a calculation of effective masses (r²SCAN on HSE06's structure, without spin-orbit coupling) predicts that KCuO [Pnma] has an effective hole mass m_h* along the direction of smallest mass of 0.33 m_0, a vertical energy spacing from the valence band edge to the next band below of 0.00 eV, a minimum CB to CB+1 separation ΔE_min around the CBM of 0.07 eV and a minimum VB1–VB2 splitting over states near the VBM of 0.00 eV.
a calculation of effective masses (r²SCAN on HSE06's structure, without spin-orbit coupling) predicts that Al4P2S3 [Cmc21] has an effective hole mass m_h* along the direction of smallest mass of 3.02 m_0, a hole effective mass in the heaviest direction of 18.23 m_0, a vertical energy spacing from the valence band edge to the next band below of 0.06 eV, a minimum CB to CB+1 separation ΔE_min around the CBM of 0.17 eV, a minimum VB1–VB2 splitting over states near the VBM of 0.00 eV and an energy of the lowest opposite-spin conduction state above the conduction band minimum of 0.00 eV.
a calculation of effective masses (r²SCAN on HSE06+D3's structure, without spin-orbit coupling) predicts that InGaS3 [Ama2] has an effective hole mass m_h* along the direction of smallest mass of 0.60 m_0, a hole effective mass in the heaviest direction of 3.61 m_0, a vertical energy spacing from the valence band edge to the next band below of 0.70 eV, a minimum CB to CB+1 separation ΔE_min around the CBM of 0.53 eV, a minimum VB1–VB2 splitting over states near the VBM of 0.44 eV and an energy of the lowest opposite-spin conduction state above the conduction band minimum of 0.00 eV.
a calculation of effective masses (r²SCAN on HSE06's structure, without spin-orbit coupling) predicts that SrIn2O4 [Fd-3m] has an effective hole mass m_h* along the direction of smallest mass of 4.44 m_0, a hole effective mass in the heaviest direction of 4.44 m_0, a vertical energy spacing from the valence band edge to the next band below of 0.00 eV, a minimum vertical separation between the two lowest conduction bands near the CBM (r2SCAN) of 3.78 eV and a minimum VB1–VB2 splitting over states near the VBM of 0.00 eV.
a calculation of effective masses (r²SCAN on HSE06+D3's structure, without spin-orbit coupling) predicts that ordered In0.5Ga0.5Te [R3m] has an effective hole mass m_h* along the direction of smallest mass of 0.09 m_0, a hole effective mass in the heaviest direction of 0.83 m_0, a vertical energy spacing from the valence band edge to the next band below of 1.06 eV, a minimum CB to CB+1 separation ΔE_min around the CBM of 1.36 eV, a minimum VB1–VB2 splitting over states near the VBM of 0.97 eV and an average effective mass of the heavier carrier (r2SCAN) of 0.24 m_0.
a calculation of effective masses (r²SCAN on HSE06's structure, without spin-orbit coupling) gives AgCuGa2Se4 [I-4] an effective hole mass m_h* along the direction of smallest mass of 0.48 m_0, a hole effective mass in the heaviest direction of 0.97 m_0, a vertical energy spacing from the valence band edge to the next band below of 0.17 eV, a minimum CB to CB+1 separation ΔE_min around the CBM of 1.84 eV, a minimum VB1–VB2 splitting over states near the VBM of 0.09 eV and an energy of the lowest opposite-spin conduction state above the conduction band minimum of 0.00 eV.
a calculation of effective masses (r²SCAN on HSE06's structure, without spin-orbit coupling) predicts that Cu2SiSe3 [Cc] has an effective hole mass m_h* along the direction of smallest mass of 0.32 m_0, a hole effective mass in the heaviest direction of 3.57 m_0, a vertical energy spacing from the valence band edge to the next band below of 0.14 eV, a minimum CB to CB+1 separation ΔE_min around the CBM of 0.79 eV, a minimum VB1–VB2 splitting over states near the VBM of 0.10 eV and an energy of the lowest opposite-spin conduction state above the conduction band minimum of 0.00 eV.
a calculation of effective masses (r²SCAN on HSE06's structure, without spin-orbit coupling) predicts that BiCuSe2 [R-3m] has an effective hole mass m_h* along the direction of smallest mass of 0.265 m_0, a hole effective mass in the heaviest direction of 0.267 m_0 and a vertical energy spacing from the valence band edge to the next band below of 0.54 eV.
a calculation of effective masses (r²SCAN on HSE06's structure, without spin-orbit coupling) predicts that Ca3GeS4 [R3m] has an effective hole mass m_h* along the direction of smallest mass of 0.20 m_0, a hole effective mass in the heaviest direction of 0.28 m_0, a vertical energy spacing from the valence band edge to the next band below of 2.66 eV, a minimum CB to CB+1 separation ΔE_min around the CBM of 0.40 eV, a minimum VB1–VB2 splitting over states near the VBM of 2.54 eV and a largest r²SCAN effective mass of either carrier type along any direction of 0.34 m_0.
r²SCAN+D4 gives Zr2COI2 [P2/c] an effective hole mass m_h* along the direction of smallest mass of 0.40 m_0, a hole effective mass in the heaviest direction of 4.06 m_0, a vertical energy spacing from the valence band edge to the next band below of 0.44 eV and an average in-plane electron effective mass of 0.45 m_0.
a calculation of effective masses (r²SCAN on HSE06's structure, without spin-orbit coupling) predicts that NiAs-type BaO has an effective hole mass m_h* along the direction of smallest mass of 1.591 m_0, a hole effective mass in the heaviest direction of 1.836 m_0 and a vertical energy spacing from the valence band edge to the next band below of 0.87 eV.
a calculation of effective masses (r²SCAN on HSE06's structure, without spin-orbit coupling) predicts that PbMgO3 [R-3] has an effective hole mass m_h* along the direction of smallest mass of 2.90 m_0, a hole effective mass in the heaviest direction of 3.43 m_0, a vertical energy spacing from the valence band edge to the next band below of 0.17 eV, a minimum CB to CB+1 separation ΔE_min around the CBM of 2.47 eV and a minimum VB1–VB2 splitting over states near the VBM of 0.00 eV.